compound  symmetry  method  result
FeO$_6$OsSr$_2$  Fm$\bar{3}$m, no. 225  r²SCAN+U  max. atomic moment 3.95 μB; volume magnetization μ$_{0M}$ 0.00 T; ferromagnetic stabilization energy relative to the lowest competing magnetic order -122 meV per magnetic atom
As$_2$CsFeRu  Pmma, no. 51  r²SCAN  max. atomic moment 2.98 μB; volume magnetization μ$_{0M}$ 0.00 T; magnitude of the spin polarization at the Fermi level 0.0 %; ferromagnetic stabilization energy relative to the lowest competing magnetic order -341 meV per magnetic atom